Relaxed structures from a DFT study of the gas-phase insertion GeCl4 + GeH2 → GeH2ClGeCl3

They can include metastable forms and fragments. Learned potentials proposed many of the starting structures.

A free molecule (4 Cl, 2 Ge and 2 H atoms, singlet), relaxed in ωB97X-D3(BJ):
8
pbc="F F F"
Cl 1.361 1.102 2.049
Ge -0.307 1.034 0.707
H -1.584 0.826 1.523
H -0.324 2.323 -0.115
Ge 0.119 -0.867 -0.699
Cl -1.45 -1.113 -2.125
Cl 1.94 -0.643 -1.774
Cl 0.245 -2.662 0.434
